{"compound": "Y5Ir3", "space_group": "P4/ncc", "system": "(110) surface", "method": "r²SCAN", "surface energy [J m-2]": 1.28}
{"compound": "Y-Pd-Au compound Y₃Pd₂Au₃", "space_group": "P6̄2m", "system": "(202̄1) facet", "method": "r²SCAN", "surface energy [J m-2]": 1.12}
{"compound": "Bi16 O40 S7 Se1(11̄0)", "space_group": "P1", "method": "r²SCAN", "surface energy [J m-2]": 0.37}
{"compound": "sodium zinc fluoride (NaZn₂F₅)", "space_group": "Cmcm", "system": "(111) facet", "method": "r²SCAN+rVV10", "surface energy [J m-2]": 0.66}
{"compound": "Sc4C3", "space_group": "I-43d", "system": "(100) surface", "method": "r²SCAN+rVV10", "surface energy [J m-2]": 2.10}
{"compound": "lithium barium scandium oxide (LiBa₂ScO₄)", "space_group": "P4/mmm", "system": "(001) facet", "method": "r²SCAN+U", "remark": "may be polar", "surface energy [J m-2]": 1.06}
{"compound": "tantalum nitride (Ta₄N₅)", "space_group": "I4/m", "system": "(001) facet", "method": "r²SCAN", "surface energy [J m-2]": 1.53}
{"compound": "Sr3Au3Al2", "space_group": "Cmcm", "system": "(001) surface", "method": "r²SCAN", "surface energy [J m-2]": 0.62}
{"compound": "scandium hafnium nitride (Sc₄HfN₅)", "space_group": "I4/mmm", "system": "(112) facet", "method": "r²SCAN", "surface energy [J m-2]": 1.84}
{"compound": "CsCl-type LaCd(110)", "space_group": "Pm3̄m", "method": "r²SCAN", "surface energy [J m-2]": 0.80}
{"compound": "bismuth zirconium telluride (BiZr₄Te₃)", "space_group": "P6̄m2", "system": "(101̄1) facet", "method": "r²SCAN+D4", "surface energy [J m-2]": 0.97}
{"compound": "La16 Sb1 Si11(001)", "space_group": "P4̄", "method": "r²SCAN", "surface energy [J m-2]": 0.94}
{"compound": "lithium barium molybdenum nitride (LiBa₄Mo₂N₇)", "space_group": "P2/c", "system": "(110) facet", "method": "r²SCAN", "surface energy [J m-2]": 0.78}
{"compound": "lithium hafnium nitride (LiHf₂N₃)", "space_group": "Immm", "system": "(010) facet", "method": "r²SCAN", "surface energy [J m-2]": 1.36}
{"compound": "sodium tin sulfide (NaSn₂S₃)", "space_group": "Immm", "system": "(105) facet", "method": "RPBE", "surface energy [J m-2]": 0.11}
{"compound": "iron palladium selenide (FePd₁₅Se₃₂)", "space_group": "P1̄", "system": "(010) facet", "method": "r²SCAN", "surface energy [J m-2]": 0.61}
{"compound": "scandium silicide (Sc₅Si₄)", "space_group": "P4₁2₁2", "system": "(112) facet", "method": "r²SCAN", "surface energy [J m-2]": 1.58}
{"compound": "ordered Mg₁.₅Zn₀.₅Au(131)", "space_group": "Cmmm", "method": "r²SCAN", "surface energy [J m-2]": 0.86}
{"compound": "yttrium germanide (Y₅Ge₆)", "space_group": "Cmmm", "system": "(010) facet", "method": "r²SCAN", "surface energy [J m-2]": 0.79}
{"compound": "B1 Ge1 Ta4(110)", "space_group": "P4/mcc", "method": "r²SCAN", "surface energy [J m-2]": 2.89}
{"compound": "iron rhodium antimonide (FeRhSb₆)", "space_group": "C2/m", "system": "(100) facet", "method": "r²SCAN+rVV10", "surface energy [J m-2]": 1.00}
{"compound": "Au3 N20 O56 Y1(11̄0)", "space_group": "P1̄", "method": "r²SCAN+rVV10", "surface energy [J m-2]": 0.25}
{"compound": "ScMo", "space_group": "P4/nmm", "system": "(001) surface", "method": "PBEsol", "surface energy [J m-2]": 0.85}
{"compound": "As1 Ga2 Li1 Se2(001)", "space_group": "I4̄m2", "method": "r²SCAN+rVV10", "surface energy [J m-2]": 0.55}